First-principles data

As vacancy in the interfacial region between Al₂O₃ and the Ga-terminated GaAs(001) substrate, 1.7 Å from interface 1 into the GaAs, whose upper (001) face is cation-terminated and abuts Al₂O₃ | TASK (remark: one site in one model; the defect moves or rebonds away from this site; includes a wider rearrangement of the stack; the same calculation in HSE06 missed its lab check) | transition level above valence band of GaAs (-1/-3): 0.90 eV